Simulation summary

Compound; Symmetry; Case; observed; Theory; Remark; Result
Ba2Pd6AlB; C2/m, monoclinic; neutral vacant Ba site (Va_Ba), 30 atoms per supercell; -; r2SCAN; -; density of states within about 0.4 eV of the Fermi level 0.346 states/eV per atom
Pd2Ni2AgIn5; P3m1, trigonal; neutral vacant In site (Va_In) (site 4 of 5), 30 atoms per supercell; -; HISS; -; density of states within about 0.4 eV of the Fermi level 0.320 states/eV per atom
RhPtNiAl3; P4mm, tetragonal; -; -; HSE06; -; density of states within about 0.4 eV of the Fermi level 0.262 states/eV per atom
LaNi2Si2; P4/nmm, tetragonal; -; -; HSE06; -; calculated band gap 0.0 eV
Rb2LiAlH6; Fm-3m, cubic; (110) slab, slab thickness = 8.4 Å; -; r2SCAN+D4+SOC; doubtful: it includes the strain energy of another functional's geometry; surface energy 0.5 J/m2
CuAgCdI4; C2, monoclinic; -; -; r2SCAN; -; "hole mass (harmonic mean over directions) 0.754 m_e; energy of mixing from Ag2CdI4 and Cu2CdI4 in the I-42m structure -1.073 meV/atom"
CoPt3Ni2Cu2Al8; I4mm, tetragonal; -; -; r2SCAN; -; "density 8.769 g/cm³; mean distance to the nearest neighbour 2.528 Å; lattice constant a 4.153 Å; lattice constant c 24.25 Å; mean distance from Co to its 8 nearest neighbours 2.571 Å; mean distance from Pt to its 8 nearest neighbours 2.631 Å"
zirconium(IV) selenide; P63mc, hexagonal; two-dimensional (2D) nanosheet, thickness of 2 layers; -; r2SCAN+D3(BJ); -; hole mass (harmonic mean over directions) 0.203 m_e
CuNi2TeO6; R3, rhombohedral; neutral antisite Ni on the Te sublattice (Ni_Te), 40 atoms per supercell; -; r2SCAN+rVV10; doubtful: the cells may be in different spin or electronic states, so their differences needn't come from the stated change; "density of states within about 0.4 eV of the Fermi level 0.352 states/eV per atom; spin polarisation near the Fermi level -68.52 %; net spin moment of the cell 5.997 μB"
BaAuZn2Ge; I4mm; -; -; BEEF-vdW; -; density of states within about 0.4 eV of the Fermi level 0.399 states/eV per atom
Co2Pt3; I4/mmm, tetragonal; (110) slab, slab thickness = 3.8 Å; -; HSE06; doubtful; work function 5.1 eV
CaLa2Se4; P2/m, monoclinic; Bi substituting for Ca (Bi_Ca), 1/4 substitution; -; PBEsol; doubtful; "net spin moment of the cell 0.098 μB; largest spin moment on one atom 0.014 μB"
Ta3NbS10; P1, triclinic; -; -; r2SCAN; -; "hole mass (harmonic mean over directions) 0.470 m_e; energy of mixing from Ta2S5 and Nb2S5 in the C2/c structure 0.262 meV/atom"
VMoPt4; Pmmm, orthorhombic; -; -; r2SCAN-L; -; density of states within about 0.4 eV of the Fermi level 0.698 states/eV per atom
ZrPS; C2/m, monoclinic; neutral vacant S site (Va_S), 30 atoms per supercell, pure elements as reference; -; MACE-MPA-0 (machine-learned potential); -; formation energy 2.4 eV
21R-carborundum; -; -; band gap = 2.86 eV (21R, exciton energy gap, at 4.2 or 6 K); revM11; doubtful: the result may have an error that comes from the set-up or the analysis; "calculated widest gap near the Fermi level 11.95 eV; calculated gap between filled and empty levels 11.95 eV"
GaAl4PAs4; Cm; (010) surface, 4.0 Å film; -; PBEsol; -; surface energy 0.7 J/m2
SrPd3Si; C2/m, monoclinic; Pt substituting for Pd (Pt_Pd) (12-fold site), 1/18 substitution; -; HSE06; -; substitution energy -0.2 eV
ZrSiO4; I41/amd; W substituting for Zr, 1 in 8; -; r2SCAN; -; "lattice constant a 6.607 Å; lattice constant c 5.988 Å; mean distance from the doped site to its 8 nearest neighbours 2.179 Å; change in volume per atom -0.524 %"
Ti2VSi6; C222, orthorhombic; (001) slab, slab thickness = 19.4 Å; -; SevenNet-0 (machine-learned potential); -; surface energy 1.4 J/m2
In2Te; P-3m1, trigonal; (0001) slab, slab thickness = 11.0 Å; -; MGGAC; -; work function 3.7 eV
Pd2AgB; R3m, rhombohedral; neutral vacant Pd site (Va_Pd) (site 2 of 2), 28 atoms per supercell; -; PBEsol; -; density of states within about 0.4 eV of the Fermi level 0.259 states/eV per atom
MgAg12Sn3; P4/mmm, tetragonal; neutral vacant Ag site (Va_Ag) (site 1 of 5), 32 atoms per supercell; -; PBEsol; -; density of states within about 0.4 eV of the Fermi level 0.326 states/eV per atom
CaAuAl4Ge2; R-3m, rhombohedral; neutral interstitial C atom (C_i), 32 atoms per supercell, pure elements as reference; -; r2SCAN; -; formation energy 3.0 eV
Ru4Ir; R-3m, rhombohedral; (10-11) slab, slab thickness = 9.2 Å; -; LDA; -; density of states within about 0.2 eV of the Fermi level 1.305 states/eV per atom
HfZr3Se8; R-3m; sheet, 3 layers; -; GAM; -; ionization energy 5.4 eV
KNa2Au3C6; C2/m; -; -; LDA; doubtful: it includes the strain energy of another functional's geometry; formation energy 0.4 eV/atom
Sr2CdAs2; Cmc21, orthorhombic; (100) slab, slab thickness = 4.4 Å; -; r2SCAN; -; electron affinity 2.7 eV
Sc2InN; -; thin (10-10)-oriented layer, thickness: approx. 14 Å, indexing: ordered cell; -; r2SCAN; -; work function 3.4 eV
MnFe2PtNi2; P4mm; (110) surface, 5.6 Å film; -; HSE06; "not the ground state; doubtful: it includes the strain energy of another functional's geometry"; surface energy 1.8 J/m2
CaPt2GaSi; P4/nmm, tetragonal; -; -; r2SCAN; -; volume 18 Å³/atom
TiNbMo6; Amm2, orthorhombic; neutral antisite Ti on the Mo sublattice (Ti_Mo) (site 1 of 4), 32 atoms per supercell; -; r2SCAN; -; "mean outward shift of the defect site's first shell of neighbours 0.020 Å; largest shift of a host atom 0.028 Å"